crystal & space group & functional & remark & result \\
\hline
Y$_{2}$Rh$_{4}$PbBi & R$\bar{3}$m & r2SCAN & the magnetic order is undecided & largest local moment 0.45 μB; volume magnetization μ$_{0M}$ 0.00 T; magnitude of the spin polarization at the Fermi level 0.0 %; E(lowest non-FM order) − E(FM) -2 meV per magnetic atom \\
Mn2ZnH & I-4m2 & r2SCAN & - & magnetization M 1.8 μB/atom \\